DFT results

- amorphous indium gallium zinc oxide with an atomic ratio of In:Ga:Zn = 4:2:3, In atom (neighbours O at 2.11, 2.14, 2.21, 2.23, 2.24 and 2.26 Å; nearest metal Zn at 2.93 Å), melt-quench model no. 2, without defects: LAK ΔSCF on r2SCAN geometries (remark: not checked against measurements; a learned potential made the glass) In 3d core-level binding energy shift relative to the In average in the defect-free film -0.21 eV
- a-InGaZnO4, In atom (neighbours O at 2.10, 2.11, 2.13, 2.16 and 2.35 Å; nearest metal Ga at 3.27 Å; 2.56 Å from the defect) at an O vacancy (charge +2; the missing O was bonded to 3 In and 1 Ga; nearest metals In at 2.2 Å, Ga at 2.4 Å, In at 2.4 Å, In at 2.6 Å and Ga at 3.4 Å): r2SCAN ΔSCF (remark: not checked against measurements; a learned potential made the glass; without the cell's charged background, about 0.2 eV higher per unit of positive charge) In 3d core-level binding energy shift relative to the In average in the defect-free film 0.74 eV